DFT-LDA gives o-HfO₂ (Pca2₁, polar) ((101) film, equibiaxial strain +2%, single domain, long axis labelled 1, polarization axis labelled 3 with its sense taken from the fluorite parent) (remark: not checked against measurements) an elastic stiffness coefficient c44 (Voigt notation) of 88 GPa, an elastic stiffness coefficient c55 (Voigt notation) of 86 GPa and an elastic stiffness coefficient c66 (Voigt notation) of 128 GPa.

harmonic transition-state theory on rev-vdW-DF2 gives the reaction MoCl5* → MoCl4* + Cl* on Mo(110) precovered with 5.3 Cl per nm² (1.12 nm² cell) (remark: this method missed its lab check on clean surfaces' barriers; the layer rearranges into a higher form than its reference, and a lower one may exist; it may split as it lands; the barrier may be too low, as DFT didn't follow the whole path) a decadic logarithm of the forward rate coefficient in s⁻¹ at 200 °C of 9.6, a decadic logarithm of the forward rate coefficient in s⁻¹ at 300 °C of 10.1, a decadic logarithm of the forward rate coefficient in s⁻¹ at 400 °C of 10.4 and a log10(k_rev/s⁻¹) at 300 °C, per site at unit coverages of 1.1.

HSE06 on r2SCAN geometries gives an H atom (neighbours Ga at 1.59 Å (which has 3 O), In at 2.25 Å (4 O); nearest O at 2.66 and 2.77 Å) at an O vacancy holding one H (charge 0; as H on metal; the missing O was bonded to 2 In and 1 Ga; nearest metals Ga at 1.6 Å, In at 2.3 Å, In at 3.2 Å, Ga at 3.3 Å and In at 3.6 Å) in a-InGaZnO₄ (low density, 4.75 g/cc) (remark: not checked against measurements; a learned potential made the glass; this form is never the stable one in HSE06) a ¹H isotropic hyperfine parameter a of 5.9 MHz, a principal ¹H hyperfine coupling constant of least magnitude of 4.6 MHz, a principal ¹H hyperfine coupling constant of intermediate magnitude of 5.4 MHz and a ¹H hyperfine coupling tensor principal component (largest in magnitude) of 7.9 MHz.

r2SCAN+rVV10 predicts that the reaction Si-N + NH3 → Si-NH2 + H-N of one molecule with one Si-N bond in Si₅₂N₅₆H₁₆ supercell representing Si-rich amorphous SiN:H with 13 at% H (at one 1.83 Å bond picked for a low product, with the attacked Si bonded to 3 N and 1 Si, and the leaving N to 3 Si at angles of 114° and 125° to the bond, with the molecule beside it, before it reacts) (remark: the glass is a bond-switching model) has a Bader charge on Si at the site of attack of 2.46 e, a Bader charge of the leaving nitrogen of -2.23 e, a Bader charge on the N atom of the molecule of -1.41 e and an atoms-in-molecules (AIM) net charge of the transferred hydrogen of 0.46 e.

scalar-relativistic ωB97M-V gives a free pair of neutral beryllium atoms (zero of energy at infinitely separated atoms, lowest electronic state obtained) (remark: not checked against measurements) an energy relative to the separated atoms at R = 2 Å of 0.480 eV and an energy relative to the separated atoms at R = 2.2 Å of 0.185 eV.

r2SCAN+rVV10 gives Sr-doped polar orthorhombic ZrO₂ (Pca2₁) with Sr on 3.12% of cation sites and charge-compensating vacancies on 1.56% of O sites ((001)-oriented film at +2% epitaxial strain, biaxial, one Zr₃₁SrO₆₃ special quasirandom structure, uniform switching in which polar layers become spacers and vice versa) (remark: this method missed its lab check; the path passes a structure below both polar states; real films switch at far lower fields) an intrinsic switching field from the maximum slope of the energy path, forward of 21.3 MV/cm and a theoretical intrinsic coercivity from the steepest slope of the polarization-reversal path, backward of 13.6 MV/cm.

r2SCAN meta-GGA gives tetragonal ZrO₂ (P42/nmc) whose cation sites are 12.5% La and 6.25% Ti and whose O sites are 3.12% vacant for charge compensation (zero pressure, one Zr₂₆La₄Ti₂O₆₂ SQS) (remark: the same calculation in r2SCAN+rVV10 missed its lab check; the tetragonal cell is distorted, and is tetragonal only on average) a mean static dielectric constant at fixed strain of 36.4, a lowest principal low-frequency permittivity at constant strain, electronic plus ionic of 30.6, an intermediate principal value of the clamped static dielectric tensor of 34.9 and a greatest principal value of the static relative permittivity tensor at zero strain change of 43.8.

PBE0-D3(BJ) predicts that gaseous [In(NEt2)]2 has a central-atom-to-ligand In-N distance of 2.375 angstrom, an intrinsic atomic orbital charge on the central In of 0.33 e, a QTAIM charge on the central In of 0.62 e and a separation of the two central atoms of 3.623 angstrom.

r2SCAN+rVV10 predicts that a freestanding HfO₂ membrane with (001) faces and 6 cation layers, derived from the polar oIII polymorph (Pca2_1) (polar axis c, 1×2 cell, with 2 × (OH⁻ added on the positive face and H⁺ added on the negative face), doped with 1 Ta for Hf and 1 N for O per 52 Å² cell, dopants in the outermost cation layer at the polarization's positive face) (remark: not checked against measurements; includes a lasting rearrangement of the host) has an ECN_av(Ta) of 5.6, an average length of the bonds formed by tantalum of 1.990 angstrom, a mean net atomic charge of Ta from Bader analysis of 2.90 e, a mean number of cations bound to NH2 of 2, a mean bond length of NH2 of 2.23 Å and a mean Bader charge of NH2 of -0.56 e.

optB88-vdW//rev-vdW-DF2 gives CHCHCCHCHCHC* on Rh(111) (remark: the same calculation in rev-vdW-DF2 missed its lab check) a formation energy ΔEf with respect to gaseous CH₄ and H₂ of 6.38 eV.

PBE0-D3(BJ)/SMD//B3LYP-D4 gives the aqueous cleavage of the Ga-O bond of Ga(OH)2(H2O)-OIn(OH)2(H2O) (a cluster model of an oxide of In, Ga, Zn or Sn, such as IGZO or ITO) by F⁻ (pathway with the entering group first bound to the metal, at 1 M etchant with 3 more explicit waters) (remark: this method missed its lab check; the metal has fewer neighbors than in many solids, so may react far more easily than its film; the metal may hold too few waters; ωB97M-V's barriers on metals are below measured ones; forms with a further bridge, which can be much lower, were left out) a largest free energy barrier at 25 °C measured from the reactants or any preceding minimum of 32.0 kJ mol⁻¹ and a decadic logarithm of the Eyring–Polanyi rate per bond in s⁻¹ at 25 °C with etchant at 1 mol dm⁻³ of 7.2.

HSE06+rVV10 on r2SCAN+rVV10 geometries gives a single Pt atom on unsupported pristine monolayer hexagonal BN at 2% equibiaxial tensile strain (remark: the same calculation in r2SCAN+rVV10 missed its lab check) a binding energy at the most stable site, relative to the free atom (positive = bound) of 1.69 eV and a ΔETS for atom permeation, referenced to the gas-phase atom of 4.30 eV.